{"formula": "Sc3AlSi2", "sg": "Immm", "case": "+1.12% shear strain between [100] and [010]", "xc": "r²SCAN", "average nearest-neighbour interatomic distance [Å]": 2.738, "distance from scandium to the closest atom in its first coordination shell [Å]": 2.759, "longest Sc bond length in the first coordination shell [Å]": 3.216}